Simulation summary

Calculations on HF on clean TiC(100) (non-dissociative adsorption, θ = 0.82 nm⁻²) with RPBE (remark: the same calculation in r2SCAN+rVV10 missed its lab check; at best metastable, as a reacted form is lower in r2SCAN+rVV10) yield an energy of adsorption, negative when adsorption is favorable of -0.25 eV.
With CCSD(T)-corrected RPA+rSE//r2SCAN+rVV10, we obtain for adsorbed WF<sub>6</sub> on amorphous SiO<sub>2</sub> at an OH coverage of 4.1 groups per nm² (non-dissociative adsorption, θ = 0.69 nm⁻²) (remark: not checked against measurements; one small patch, and a learned potential made the glass; the surface is metastable, as it has a lower form; at best metastable, as a reacted form is lower in r2SCAN+rVV10) an energy of adsorption, negative when adsorption is favorable of -0.49 eV.
With HSE06-D3//r2SCAN+rVV10, we obtain for SiCl<sub>4</sub> at the mono-H-terminated Si(111) surface, one H per topmost Si (non-dissociative adsorption, θ = 0.87 nm⁻²) (remark: not checked against measurements) an energy of adsorption, negative when adsorption is favorable of -0.41 eV.
Calculations on N<sub>2</sub>H<sub>4</sub> on the hydroxylated (-111) facet of monoclinic-phase ZrO<sub>2</sub> bearing 4.5 bridging OH nm⁻² (non-dissociative adsorption, θ = 0.75 nm⁻²) with r2SCAN+rVV10 (remark: not checked against measurements) yield an energy of adsorption, negative when adsorption is favorable of -1.40 eV.
With HSE06-D3//r2SCAN+rVV10, we obtain for (benzene)(1,3-cyclohexadiene)ruthenium adsorbed on amorphous Al2O3 with 7.2 OH per nm² (non-dissociative adsorption, θ = 0.90 nm⁻²) (remark: not checked against measurements; one small patch, and a learned potential made the glass; the surface is metastable, as it has a lower form) an energy of adsorption, negative when adsorption is favorable of -1.09 eV.
With rev-vdW-DF2, we obtain for AlH<sub>3</sub>(N(CH<sub>3</sub>)<sub>3</sub>) on the Al/Ni termination of NiAl(110) (remark: this method missed its lab check) an E<sub>ad</sub> (negative = bound) of -1.94 eV and an E<sub>f</sub> (vs. Al(s), CH<sub>4</sub>(g), NH<sub>3</sub>(g), H<sub>2</sub>(g)) of 0.66 eV.
With HSE06-D3//r2SCAN+rVV10, we obtain for Mo(NMe2)4 adsorbed on hydroxylated anatase TiO2(001), with 4.7 terminal OH per nm² (coverage 0.78 per nm², intact) (remark: not checked against measurements; the gap nearly closes, so it's sensitive to the cell and method; the real surface's reconstruction is left out) an energy of adsorption, negative when adsorption is favorable of -1.17 eV.
With RPBE//rev-vdW-DF2, we obtain for F-precovered Mo(110) (10.7 F per nm²) with adsorbed Al(CH<sub>3</sub>)<sub>3</sub> (slab area 1.12 × 10⁻¹⁴ cm² per cell) (remark: the same calculation in rev-vdW-DF2 missed its lab check on clean surfaces; the layer rearranges into a higher form than its reference, and a lower one may exist; the layer has a lower arrangement that the search missed) an E<sub>ad</sub> (negative = bound) of -0.17 eV.
Calculations on hexafluoroacetylacetone (enol) adsorbed on amorphous Si2N2O with 1.7 NH2, 3.4 OH and 3.4 NH per nm² (non-dissociative adsorption, θ = 0.85 nm⁻²) with rev-vdW-DF2//r2SCAN+rVV10 (remark: not checked against measurements; one small patch, and a learned potential made the glass; the surface is metastable, as it has a lower form; at best metastable, as a reacted form is lower in r2SCAN+rVV10) yield an energy of adsorption, negative when adsorption is favorable of -0.58 eV.
With r2SCAN+rVV10//rev-vdW-DF2, we obtain for SiH<sub>2</sub>I<sub>2</sub> adsorbed on the Si-terminated HfSi(210) surface (b < c < a) (remark: the same calculation in rev-vdW-DF2 missed its lab check; some starts fell apart, so it may be short-lived) an E<sub>ad</sub> (negative = bound) of -2.14 eV and a ΔE<sub>form</sub> with HI, SiH<sub>4</sub> and H<sub>2</sub> gases as the energy reference of -3.55 eV.
Calculations on Co/Si-terminated CoSi(100) with adsorbed SiClI<sub>3</sub> with RPBE//rev-vdW-DF2 (remark: the same calculation in rev-vdW-DF2 missed its lab check; an adsorbate has partly split) yield an E<sub>ad</sub> (negative = bound) of -1.25 eV and a formation energy relative to HCl(g), SiH<sub>4</sub>(g), HI(g) and H<sub>2</sub>(g) of -3.65 eV.
With RPBE//rev-vdW-DF2, we obtain for IrF4 adsorbed on Ir(211) (remark: the same calculation in rev-vdW-DF2 missed its lab check; some starts fell apart, so it may be short-lived) an E<sub>ad</sub> (negative = bound) of -2.24 eV and a reaction energy of formation from solid iridium, gaseous HF and gaseous H<sub>2</sub> of 2.12 eV.